First-principles data

At the GGA-PBE level, a thin film exposing the (11-20) face of cadmium sulphide (about 8 Å thick, with Te for the outermost S) shows an electron affinity χ of 3.84 eV.
According to DFT-LDA, an isolated sheet of ordered Zn$_{0.75}$Cd$_{0.25}$Cl$_2$ (space group R-3m) (2 layers) has a cleaving energy of 0.17 J/m^2.